compound  system  functional  remark  ΔEB(Zn 2p) with respect to the pristine-film Zn average [eV]
low-density a-InGaZnO4 (ρ = 4.75 g/cm³)  Zn atom (neighbours O at 1.90, 1.98, 1.99 and 2.16 Å; nearest metal Ga at 2.83 Å), defect-free, melt-quenched sample 1  LAK ΔSCF on r2SCAN geometries  not checked against measurements; a learned potential made the glass  -0.19